We ran r2SCAN on interstitial F in the coincidence interface of θ-CuAl2(001), terminated by Al, with WC-type TaN(0001), terminated by Ta (one solute atom per 1.08 nm², with TaN strained 0.1% and -3.7% to fit a 3:15 surface-cell match at 15° rotation) (remark: not checked against measurements; an idealized interface, with no sites tried inside the TaN; the host has moments that may be an artifact; the conductor would break within itself first; the fracture surfaces are metastable) and found that its free-surface segregation energy from an interstitial site in bulk CuAl2 (negative if bound) (solute on the TaN fracture surface) is -1.93 eV.